Q: What does r2SCAN+rVV10 give for AlN(0001), with NH2 on three in four of the top Al atoms and NH3 on the rest, after replacing 3.0 NH2 per nm² by F (1.00 nm² cell) (remark: the polar slab has an unscreened field)?
A: The mean Bader charge of added F bonded to 1 Al is -0.90 e and the r(F-Al), average bond length for added F atoms bonded to 1 Al is 1.710 angstrom.